Relaxed structures from a DFT study of S on Si's site next to interstitial O in Si (Fd-3m)

They can include metastable forms and reference structures, such as a clean host or a free molecule. Learned potentials proposed many of the starting structures, and made any amorphous part.

A periodic cell (OSSi255, charge +2), relaxed in HSE06:
257
Lattice="-10.8781 10.8781 10.8781 10.8781 -10.8781 10.8781 10.8781 10.8781 -10.8781" pbc="T T T"
Si 10.878 10.875 -10.866
Si 9.516 9.515 -9.512
Si 10.874 8.155 -8.155
Si 8.158 10.878 -8.155
Si 6.799 9.519 -6.797
Si 5.441 5.446 -5.438
Si 8.16 8.159 -5.439
Si 13.596 8.157 -5.443
Si 5.441 10.878 -5.438
Si 9.518 4.081 -4.079
Si 6.804 6.804 -4.077
Si 12.238 6.795 -4.086
Si 4.085 9.522 -4.075
Si 9.52 9.519 -4.082
Si 6.798 12.24 -4.08
Si 4.09 4.126 -4.035
Si 13.594 5.39 -2.771
Si 5.444 2.722 -2.719
Si 10.874 2.726 -2.713
Si 8.161 5.441 -2.719
Si 2.717 5.467 -2.695
Si 5.445 8.161 -2.713
Si 10.881 8.161 -2.723
Si 2.721 10.88 -2.72
Si 8.16 10.878 -2.722
Si 5.439 13.601 -2.723
Si 2.728 16.326 -2.728
Si 14.997 6.707 -1.455
Si 9.518 1.362 -1.36
Si 1.369 4.079 -1.357
Si 6.804 4.083 -1.358
Si 12.241 4.088 -1.353
Si 17.691 4.054 -1.375
Si 9.524 6.805 -1.361
Si 1.362 9.524 -1.36
Si 6.806 9.526 -1.353
Si 4.077 12.244 -1.365
Si 4.089 1.371 -1.349
Si 20.396 1.351 -1.348
Si 4.084 6.816 -1.344
Si 1.359 20.394 -1.343
Si 13.648 8.058 -0.136
Si 5.442 0.002 0.004
Si 16.313 0.002 0.004
Si 2.723 2.721 0.007
Si 8.162 2.723 0
Si 13.594 2.715 -0.002
Si 19.041 2.709 0.005
Si 0.006 5.433 0
Si 5.44 5.439 0
Si 16.338 5.406 -0.021
Si 10.875 5.461 0.014
Si 8.163 8.149 0.007
Si 2.717 8.166 0.006
Si 0.002 10.881 -0.002
Si 5.434 10.88 -0.003
Si 2.719 13.605 -0.008
Si -0.002 16.316 0.004
Si 14.97 4.066 1.347
Si 12.304 6.816 1.35
Si 6.787 12.249 1.349
Si 4.08 -1.356 1.362
Si 14.957 -1.36 1.36
Si 1.372 1.35 1.364
Si 6.803 1.366 1.361
Si 12.237 1.357 1.358
Si 17.677 1.355 1.363
Si -1.327 4.046 1.357
Si 4.083 4.083 1.364
Si 9.526 4.082 1.361
Si 1.363 6.798 1.36
Si 6.796 6.801 1.363
Si -1.351 9.514 1.355
Si 4.076 9.522 1.359
Si 9.508 9.558 1.361
Si 1.359 12.243 1.354
Si 4.074 14.961 1.356
Si 1.356 17.675 1.363
Si 5.433 -2.712 2.722
Si 10.877 -2.712 2.713
Si 16.319 -2.716 2.719
Si 2.726 -0.002 2.724
Si 8.158 0.002 2.717
Si 13.599 0.001 2.717
Si 0.019 2.701 2.725
Si 5.446 2.727 2.719
Si 10.877 2.715 2.718
Si 16.319 2.715 2.722
Si -2.668 5.39 2.723
Si 2.719 5.439 2.721
Si 8.167 5.448 2.71
Si 13.605 5.417 2.712
Si 10.843 8.137 2.681
Si 0.003 8.157 2.72
Si 5.429 8.156 2.717
Si -2.707 10.878 2.714
Si 2.714 10.876 2.712
Si 8.129 10.886 2.723
Si 0 13.599 2.716
Si 5.431 13.599 2.716
Si 2.718 16.317 2.719
Si 9.515 -4.066 4.072
Si 14.961 -4.071 4.082
Si 1.358 -1.359 4.079
Si 6.798 -1.354 4.077
Si 12.242 -1.358 4.074
Si -1.364 1.364 4.08
Si 4.085 1.365 4.08
Si 9.517 1.359 4.08
Si 14.958 1.357 4.079
Si 1.362 4.079 4.081
Si 6.807 4.088 4.085
Si 12.241 4.068 4.075
Si -1.353 6.795 4.079
Si 4.075 6.797 4.083
Si 9.521 6.8 4.111
Si 1.359 9.519 4.081
Si 6.781 9.516 4.079
Si -1.355 12.239 4.078
Si 4.075 12.228 4.066
Si 9.487 12.26 4.06
Si 1.358 14.957 4.076
Si 6.795 14.957 4.069
Si -1.367 17.671 4.079
S 12.108 9.584 4.209
Si 10.868 -5.412 5.449
Si 8.162 -2.712 5.431
Si 13.603 -2.712 5.44
Si -0.002 0.002 5.438
Si 5.44 0.003 5.437
Si 10.885 0.002 5.431
Si -2.726 2.726 5.442
Si 2.722 2.721 5.439
Si 8.156 2.717 5.441
Si 13.599 2.715 5.44
Si 0.003 5.438 5.442
Si 5.434 5.438 5.441
Si 10.879 5.418 5.437
Si -2.716 8.161 5.435
Si 2.716 8.155 5.442
Si 8.136 8.16 5.441
Si -5.428 10.87 5.431
Si 0.001 10.88 5.441
Si 5.427 10.875 5.438
Si -2.717 13.597 5.436
Si 2.714 13.58 5.419
Si -0.004 16.316 5.435
Si 5.438 16.311 5.432
Si 10.774 10.948 5.542
Si 8.143 13.604 5.459
Si 9.519 -6.791 6.798
Si 6.812 -4.087 6.778
Si 12.245 -4.066 6.802
Si 4.083 -1.364 6.79
Si 9.53 -1.359 6.786
Si 1.36 1.361 6.793
Si 6.794 1.358 6.804
Si 12.236 1.359 6.8
Si -1.361 4.081 6.798
Si 4.078 4.076 6.804
Si 9.51 4.072 6.806
Si 14.955 4.082 6.79
Si -4.078 6.805 6.793
Si 1.36 6.793 6.805
Si 6.789 6.791 6.807
Si 12.205 6.8 6.795
Si -1.358 9.519 6.796
Si 4.072 9.515 6.801
Si 9.477 9.489 6.839
Si -6.801 9.558 6.809
Si -4.073 12.239 6.797
Si 1.358 12.242 6.802
Si 6.786 12.229 6.798
Si 4.082 14.924 6.765
Si 5.454 -2.732 8.129
Si 2.725 0 8.145
Si 8.176 -0.001 8.14
Si 10.858 -8.152 8.173
Si 8.159 -5.438 8.157
Si 10.886 -2.712 8.154
Si 0.003 2.719 8.156
Si 5.432 2.717 8.167
Si 10.876 2.717 8.161
Si -2.721 5.441 8.156
Si 2.719 5.431 8.167
Si 8.154 5.435 8.162
Si -5.446 8.149 8.153
Si 0 8.159 8.157
Si 5.433 8.158 8.161
Si 10.875 8.16 8.181
Si -8.163 10.886 8.187
Si -2.718 10.878 8.156
Si 2.715 10.878 8.158
Si 8.139 10.888 8.177
Si 5.433 13.587 8.153
Si 9.539 -4.087 9.505
Si 1.384 -1.368 9.506
Si 6.835 -1.384 9.482
Si 4.074 1.345 9.524
Si -1.359 1.361 9.512
Si 9.512 1.358 9.522
Si -4.082 4.083 9.512
Si 1.356 4.068 9.529
Si 6.793 4.075 9.524
Si 12.231 4.088 9.51
Si -6.803 6.801 9.521
Si -1.363 6.804 9.513
Si 4.075 6.796 9.521
Si 9.509 6.791 9.527
Si -4.087 9.526 9.51
Si 1.357 9.519 9.517
Si 6.789 9.512 9.528
Si 4.075 12.233 9.517
Si 5.487 -0.014 10.829
Si 8.187 -2.732 10.862
Si 0.007 -0.009 10.866
Si -2.721 2.722 10.873
Si 2.724 2.71 10.903
Si 8.149 2.717 10.884
Si -5.44 5.439 10.877
Si -0.002 5.446 10.875
Si 5.437 5.44 10.879
Si -8.157 8.156 10.887
Si -2.726 8.161 10.871
Si 2.719 8.162 10.876
Si 8.156 8.158 10.884
Si -0.002 10.878 10.875
Si 4.287 -1.621 12.03
Si 6.893 -4.171 12.198
Si 6.792 1.345 12.243
Si -1.404 4.126 12.227
Si 4.07 4.089 12.246
Si 9.513 4.076 12.239
Si -4.096 6.816 12.233
Si 1.356 6.807 12.234
Si 6.795 6.796 12.241
Si -1.365 9.522 12.232
Si 1.233 1.444 12.251
O 3.221 -0.968 13.096
Si 5.575 -2.82 13.547
Si 5.414 2.71 13.592
Si -0.066 2.807 13.62
Si 8.149 5.431 13.597
Si -2.744 5.467 13.599
Si 2.717 5.457 13.6
Si 2.503 0.258 13.814
Si 4.089 -4.062 14.89
Si 6.81 -1.368 14.933
Si 6.791 -6.79 14.953
Si 1.348 4.12 14.969
Si 6.787 4.068 14.961
Si -6.8 6.798 14.954
Si 4.065 1.444 15.084
Si 5.424 -5.417 16.319
Si 2.758 -2.742 16.351
Si 2.696 2.807 16.382
Si 1.378 1.382 17.708

A periodic cell (OSSi255, charge +1, net moment 1 μB), relaxed in HSE06:
257
Lattice="-10.8781 10.8781 10.8781 10.8781 -10.8781 10.8781 10.8781 10.8781 -10.8781" pbc="T T T"
Si 8.16 10.875 -8.158
Si 14.948 6.806 -6.804
Si 6.8 9.518 -6.798
Si 12.239 9.515 -6.801
Si 5.439 5.443 -5.437
Si 16.3 5.448 -5.443
Si 8.159 8.158 -5.44
Si 13.593 8.159 -5.441
Si 5.44 10.878 -5.441
Si 9.514 4.08 -4.078
Si 6.802 6.801 -4.076
Si 12.235 6.795 -4.084
Si 4.08 9.523 -4.078
Si 9.521 9.516 -4.081
Si 6.799 12.235 -4.081
Si 4.083 14.955 -4.081
Si 4.085 4.119 -4.041
Si 13.591 5.391 -2.766
Si 10.875 2.732 -2.707
Si 8.162 5.442 -2.715
Si 2.717 5.463 -2.698
Si 5.437 8.16 -2.72
Si 10.881 8.161 -2.719
Si 8.157 10.875 -2.725
Si 5.439 13.595 -2.722
Si 2.724 16.292 -2.697
Si 9.515 1.364 -1.36
Si 14.952 1.357 -1.359
Si 1.366 4.073 -1.363
Si 6.802 4.08 -1.359
Si 17.689 4.056 -1.372
Si 14.991 6.71 -1.448
Si 9.523 6.807 -1.354
Si 1.359 9.523 -1.359
Si 6.794 9.524 -1.363
Si 4.074 12.24 -1.363
Si 4.079 17.674 -1.358
Si 1.362 20.392 -1.355
Si 12.238 4.096 -1.342
Si 4.082 6.813 -1.345
Si 1.358 14.94 -1.343
Si 13.642 8.059 -0.127
Si 5.443 0.002 -0.001
Si 10.876 0.003 -0.002
Si 16.315 0.001 0
Si 2.725 2.715 -0.001
Si 8.164 2.728 0.002
Si 13.596 2.719 0.002
Si 19.042 2.708 0.003
Si 0.007 5.43 -0.004
Si 5.441 5.439 0.001
Si 16.335 5.407 -0.016
Si 10.884 5.478 0.034
Si 2.715 8.164 0.005
Si 8.148 8.158 -0.006
Si 5.428 10.878 -0.006
Si 2.717 13.586 0.01
Si 0.004 21.749 0.004
Si 9.479 9.568 1.336
Si 6.775 12.255 1.345
Si 4.079 -1.355 1.357
Si 9.524 -1.354 1.365
Si 14.958 -1.359 1.359
Si 1.373 1.349 1.358
Si 6.801 1.368 1.359
Si 12.236 1.36 1.36
Si 17.677 1.355 1.361
Si -1.327 4.046 1.355
Si 4.082 4.08 1.36
Si 9.528 4.089 1.365
Si 14.964 4.072 1.354
Si 1.361 6.796 1.359
Si 6.799 6.802 1.363
Si 12.294 6.848 1.382
Si -1.356 9.514 1.357
Si 4.075 9.519 1.36
Si 1.356 12.231 1.366
Si 4.07 14.962 1.357
Si 1.354 17.676 1.359
Si -1.361 20.392 1.361
Si 5.431 -2.708 2.72
Si 10.883 -2.712 2.721
Si 16.319 -2.717 2.717
Si 2.727 -0.002 2.722
Si 8.159 0.005 2.718
Si 13.599 0.002 2.717
Si 0.021 2.699 2.721
Si 5.45 2.731 2.72
Si 10.88 2.721 2.722
Si 16.322 2.715 2.722
Si -2.67 5.386 2.723
Si 2.72 5.437 2.718
Si 13.613 5.433 2.725
Si 8.181 5.463 2.719
Si 0.001 8.155 2.72
Si 5.431 8.156 2.717
Si 10.83 8.217 2.681
Si -2.713 10.875 2.718
Si 2.713 10.869 2.72
Si 8.118 10.899 2.715
Si -0.004 13.598 2.718
Si 5.424 13.604 2.717
Si 2.713 16.319 2.718
Si -0.005 19.032 2.72
Si 9.513 -4.065 4.075
Si 14.961 -4.073 4.081
Si 6.797 -1.352 4.077
Si 12.244 -1.356 4.079
Si -1.348 1.347 4.078
Si 4.086 1.367 4.078
Si 9.517 1.363 4.08
Si 14.957 1.359 4.079
Si -4.053 4.051 4.081
Si 1.362 4.078 4.079
Si 6.814 4.095 4.084
Si 12.244 4.077 4.078
Si -1.357 6.795 4.078
Si 4.076 6.797 4.081
Si 9.542 6.828 4.106
Si 1.356 9.516 4.085
Si 6.782 9.521 4.077
S 11.963 9.731 4.089
Si -1.36 12.239 4.079
Si 4.072 12.229 4.069
Si 9.436 12.31 4.056
Si 1.355 14.957 4.076
Si 6.772 14.979 4.07
Si -1.37 17.669 4.077
Si 10.865 -5.414 5.449
Si 8.159 -2.71 5.432
Si 13.602 -2.714 5.439
Si 0.006 -0.007 5.439
Si 5.44 0.005 5.438
Si 10.882 0.003 5.433
Si -2.702 2.701 5.442
Si 2.723 2.721 5.438
Si 8.158 2.721 5.443
Si 13.6 2.718 5.442
Si -5.409 5.411 5.441
Si 0.002 5.439 5.439
Si 5.437 5.439 5.44
Si 10.892 5.436 5.443
Si -2.72 8.159 5.438
Si 2.716 8.156 5.441
Si 8.14 8.164 5.44
Si -0.002 10.882 5.443
Si 5.427 10.877 5.438
Si -2.724 13.593 5.439
Si 2.711 13.581 5.421
Si -0.007 16.315 5.437
Si 10.725 10.991 5.484
Si 8.11 13.637 5.455
Si 9.514 -6.791 6.798
Si 6.807 -4.084 6.782
Si 12.243 -4.067 6.801
Si 4.082 -1.362 6.792
Si 9.526 -1.358 6.79
Si 1.362 1.36 6.794
Si 6.795 1.361 6.804
Si 12.234 1.362 6.8
Si -1.357 4.079 6.796
Si 4.079 4.077 6.802
Si 9.518 4.081 6.8
Si -4.076 6.798 6.798
Si 1.358 6.798 6.801
Si 6.792 6.794 6.804
Si 12.248 6.764 6.824
Si -6.77 9.512 6.832
Si -1.362 9.52 6.797
Si 4.072 9.516 6.801
Si 9.494 9.5 6.818
Si -4.086 12.23 6.789
Si 1.355 12.245 6.806
Si 6.785 12.233 6.799
Si 4.078 14.926 6.768
Si 5.45 -2.73 8.136
Si 2.724 0 8.149
Si 8.169 -0.002 8.147
Si 10.861 -8.162 8.162
Si 8.158 -5.437 8.159
Si 10.884 -2.713 8.155
Si 13.595 0.002 8.156
Si 0.004 2.721 8.152
Si 5.433 2.717 8.168
Si 10.874 2.719 8.164
Si -2.716 5.44 8.157
Si 2.72 5.44 8.158
Si 8.158 5.437 8.16
Si -5.417 8.153 8.182
Si -0.001 8.162 8.156
Si 5.435 8.159 8.16
Si 10.892 8.154 8.156
Si -8.16 10.868 8.159
Si -2.722 10.879 8.158
Si 2.715 10.879 8.159
Si 8.148 10.884 8.167
Si -5.437 13.596 8.157
Si 5.432 13.588 8.155
Si 9.536 -4.086 9.507
Si 1.38 -1.365 9.511
Si 6.825 -1.382 9.493
Si 4.073 1.347 9.527
Si -1.363 1.365 9.504
Si 9.51 1.359 9.523
Si -4.083 4.083 9.512
Si 1.357 4.082 9.516
Si 6.795 4.078 9.522
Si -1.36 6.805 9.514
Si 4.076 6.798 9.52
Si 9.52 6.797 9.514
Si -4.062 9.52 9.534
Si 1.357 9.52 9.518
Si 6.794 9.514 9.522
Si -6.797 12.237 9.514
Si 9.519 12.228 9.526
Si 5.473 -0.018 10.847
Si 8.183 -2.733 10.866
Si -0.002 0.003 10.859
Si 10.876 0.002 10.878
Si -2.724 2.724 10.871
Si 2.719 2.73 10.883
Si 8.145 2.716 10.887
Si -5.441 5.439 10.88
Si 5.437 5.439 10.88
Si 10.875 5.435 10.878
Si -0.001 5.45 10.873
Si -8.156 8.155 10.881
Si -2.709 8.162 10.888
Si 2.719 8.163 10.876
Si 8.161 8.156 10.877
Si 4.264 -1.619 12.057
Si 6.886 -4.166 12.206
Si 6.786 1.345 12.248
Si 1.235 1.472 12.219
Si -1.408 4.134 12.223
Si 4.071 4.087 12.245
Si 9.511 4.077 12.238
Si -4.096 6.818 12.234
Si 1.358 6.807 12.235
Si 6.798 6.797 12.237
O 3.172 -0.978 13.097
Si 5.563 -2.827 13.564
Si 5.398 2.697 13.601
Si -0.073 2.812 13.611
Si 8.144 5.427 13.598
Si -2.748 5.472 13.6
Si 2.717 5.454 13.599
Si 2.432 0.26 13.788
Si 4.144 -4.122 14.93
Si 6.802 -1.369 14.939
Si 1.343 4.117 14.966
Si 6.779 4.061 14.959
Si 4.028 1.418 15.066
Si 5.426 -0.02 16.311
Si 2.691 2.799 16.377
Si 2.904 -2.898 16.462
Si 1.362 1.364 17.683

A periodic cell (OSSi255), relaxed in HSE06:
257
Lattice="-10.8781 10.8781 10.8781 10.8781 -10.8781 10.8781 10.8781 10.8781 -10.8781" pbc="T T T"
Si 9.527 9.524 -9.52
Si 10.89 8.161 -8.16
Si 8.166 10.885 -8.162
Si 9.529 6.812 -6.795
Si 6.802 9.536 -6.793
Si 6.805 14.946 -6.794
Si 5.435 5.449 -5.437
Si 10.905 5.471 -5.434
Si 8.163 8.171 -5.441
Si 5.437 10.881 -5.434
Si 5.44 16.307 -5.44
Si 9.535 4.1 -4.085
Si 14.962 4.088 -4.077
Si 6.799 6.813 -4.087
Si 12.276 6.84 -4.072
Si 9.525 9.523 -4.077
Si 6.804 12.232 -4.081
Si 16.317 2.727 -2.715
Si 13.604 5.447 -2.714
Si 8.158 5.45 -2.733
Si 5.436 8.164 -2.721
Si 10.872 8.161 -2.708
Si 8.163 10.877 -2.714
Si 5.436 13.584 -2.731
Si 14.958 1.362 -1.359
Si 6.795 4.092 -1.388
Si 12.239 4.084 -1.361
Si 4.071 6.804 -1.369
Si 9.513 6.795 -1.36
Si 6.798 9.518 -1.357
Si 4.076 12.236 -1.359
Si 6.802 14.94 -1.385
Si 4.074 17.66 -1.395
Si 14.942 6.785 -1.316
Si 12.154 9.502 -1.266
Si 8.178 2.738 -0.057
Si 2.7 19.017 -0.057
Si 16.317 0.002 0.001
Si 2.719 2.719 -0.016
Si 13.597 2.722 0.001
Si 5.435 5.44 -0.015
Si 10.878 5.441 0
Si 16.316 5.431 0.027
Si 2.709 8.156 -0.005
Si 8.154 8.155 0.005
Si 13.581 8.157 0.034
Si 0.007 10.878 0.027
Si 5.437 10.877 0.001
Si 2.716 13.597 0.001
Si 5.433 16.292 -0.044
Si 10.828 10.888 0.062
Si 1.359 1.362 1.341
Si 6.835 1.384 1.286
Si 4.077 4.079 1.341
Si 9.514 4.076 1.347
Si 1.362 17.68 1.347
Si 12.233 1.359 1.353
Si 17.68 1.364 1.356
Si -1.35 4.074 1.364
Si 14.953 4.07 1.375
Si 1.364 6.788 1.364
Si 6.792 6.789 1.358
Si 12.229 6.789 1.38
Si -1.352 9.515 1.382
Si 4.074 9.515 1.356
Si 9.484 9.513 1.396
Si 1.368 12.242 1.375
Si 6.799 12.24 1.355
Si -1.351 14.965 1.38
Si 4.08 14.962 1.353
Si 8.228 0.02 2.601
Si 10.866 -2.713 2.711
Si 16.313 -2.696 2.74
Si 2.717 -0.032 2.658
Si 13.591 -0.002 2.713
Si 0.021 2.714 2.722
Si 5.47 2.721 2.658
Si 10.868 2.718 2.714
Si 16.319 2.711 2.726
Si -2.709 5.427 2.729
Si 2.724 5.418 2.722
Si 8.155 5.426 2.718
Si 13.59 5.43 2.734
Si 0.011 8.147 2.729
Si 5.432 8.151 2.716
Si 10.866 8.153 2.734
Si -2.716 10.879 2.734
Si 2.727 10.876 2.726
Si 8.134 10.881 2.74
Si 0.009 13.605 2.734
Si 5.44 13.603 2.713
Si -2.715 16.328 2.734
Si 2.72 16.326 2.714
Si 6.658 -1.22 3.789
Si 4.311 1.127 3.932
O 5.502 -0.064 4.016
Si 14.951 -4.066 4.088
Si 9.416 -3.978 4.077
Si 12.227 -1.357 4.075
Si 1.373 -1.348 4.07
Si 9.51 1.344 4.063
Si -1.344 1.356 4.078
Si 14.953 1.352 4.078
Si 1.443 3.995 4.096
Si 6.786 4.066 4.07
Si 12.224 4.069 4.083
Si -1.328 6.767 4.087
Si 4.083 6.783 4.078
Si 9.505 6.788 4.083
Si 14.953 6.791 4.087
Si -4.074 9.513 4.087
Si 1.37 9.511 4.084
Si 6.78 9.514 4.085
Si 12.228 9.516 4.089
Si -1.353 12.241 4.087
Si 4.087 12.242 4.078
Si 9.504 12.244 4.088
Si -4.077 14.967 4.089
Si 1.369 14.97 4.083
Si 5.437 -5.428 5.437
Si 10.809 -5.371 5.429
Si 2.776 -2.669 5.427
Si 13.586 -2.71 5.443
Si 7.984 -2.546 5.389
Si 0.015 0 5.445
Si 10.867 0.001 5.437
Si 2.885 2.553 5.379
Si -2.708 2.709 5.439
Si 8.108 2.663 5.427
Si 13.588 2.708 5.435
Si 0.052 5.387 5.43
Si 5.439 5.423 5.445
Si 10.846 5.412 5.444
Si -2.702 8.14 5.433
Si 2.729 8.146 5.439
Si 13.585 8.147 5.441
Si 8.145 8.153 5.437
Si 0.01 10.876 5.438
Si 5.435 10.88 5.444
Si 10.867 10.881 5.441
Si -2.709 13.61 5.441
Si 2.731 13.606 5.435
S 4.907 0.531 6.534
Si 9.503 -6.777 6.795
Si 14.947 -6.789 6.794
Si 12.215 -4.065 6.795
Si 6.786 -4.04 6.779
Si 14.951 -1.355 6.801
Si 9.478 -1.348 6.779
Si 1.412 1.334 6.791
Si 12.228 1.355 6.801
Si 4.104 4.026 6.791
Si 9.476 4.041 6.806
Si -1.336 4.061 6.794
Si 14.953 4.065 6.788
Si -4.071 6.788 6.79
Si 1.378 6.774 6.794
Si 6.794 6.792 6.801
Si 12.216 6.781 6.793
Si -1.349 9.509 6.79
Si 4.085 9.513 6.797
Si 9.504 9.517 6.791
Si -4.076 12.243 6.792
Si 1.373 12.241 6.788
Si 6.793 12.243 6.801
Si 4.01 -1.402 7.024
Si 6.841 1.429 7.024
Si 10.868 -8.145 8.149
Si 8.147 -5.41 8.147
Si 13.583 -5.43 8.149
Si 10.848 -2.709 8.147
Si 0.034 2.701 8.146
Si -2.706 5.423 8.142
Si 2.738 5.404 8.146
Si 13.588 5.423 8.14
Si 0.015 8.144 8.142
Si -5.436 8.151 8.141
Si 10.866 8.159 8.145
Si -2.713 10.874 8.141
Si 2.732 10.88 8.147
Si -5.444 13.601 8.145
Si 0.016 13.606 8.14
Si 5.464 -2.756 8.234
Si 8.195 -0.026 8.234
Si 13.589 -0.001 8.163
Si 10.869 2.713 8.164
Si 8.155 5.444 8.17
Si 5.439 8.154 8.164
Si 8.152 10.88 8.157
Si 2.627 -0.015 8.3
Si 5.453 2.811 8.3
Si 9.513 -9.511 9.509
Si 6.796 -6.781 9.515
Si 12.233 -6.795 9.511
Si 9.511 -4.073 9.523
Si 12.219 -1.357 9.515
Si -1.35 1.361 9.517
Si 1.37 4.068 9.524
Si 12.233 4.077 9.517
Si -1.349 6.788 9.498
Si 4.077 6.788 9.517
Si 9.521 6.803 9.518
Si -4.077 9.516 9.496
Si 1.376 9.514 9.493
Si 6.798 9.518 9.521
Si 12.224 9.521 9.49
Si -6.799 12.237 9.504
Si -1.344 12.242 9.483
Si 6.799 -1.361 9.576
Si 4.066 1.372 9.569
Si 9.531 1.375 9.562
Si 6.814 4.162 9.612
Si -2.711 8.15 10.842
Si 0.024 10.884 10.835
Si 8.16 -8.149 10.873
Si 10.877 -5.438 10.877
Si 8.165 -2.727 10.909
Si 5.429 0.009 10.914
Si -2.717 2.723 10.872
Si 2.711 2.727 10.921
Si 8.159 2.736 10.912
Si 0.003 5.435 10.872
Si 10.875 5.438 10.878
Si 5.428 5.488 10.94
Si 2.715 8.155 10.872
Si 8.161 8.163 10.883
Si -5.436 10.874 10.856
Si -1.361 4.086 12.239
Si -4.066 6.756 12.17
Si 1.353 6.799 12.239
Si -6.823 9.482 12.165
Si -1.317 9.505 12.17
Si 4.076 9.518 12.233
Si 6.802 -4.087 12.26
Si 4.072 -1.361 12.261
Si 1.344 1.366 12.269
Si 6.799 1.366 12.261
Si 4.072 4.094 12.269
Si 6.803 6.832 12.274
Si -5.459 8.089 13.478
Si 5.437 -2.724 13.612
Si 2.71 0.002 13.615
Si -0.016 2.731 13.613
Si 5.436 2.728 13.615
Si -2.727 5.451 13.589
Si 2.707 5.454 13.613
Si -6.783 6.807 14.941
Si 4.064 1.374 14.967
Si -4.083 4.089 14.953
Si 1.315 4.123 14.967
Si 5.435 0.004 16.316
Si -2.73 2.73 16.321
Si 2.691 2.747 16.314
Si 4.073 -1.364 17.67
Si 1.349 1.369 17.672
Si 2.715 0.005 19.023
Si -0.002 0.003 21.741
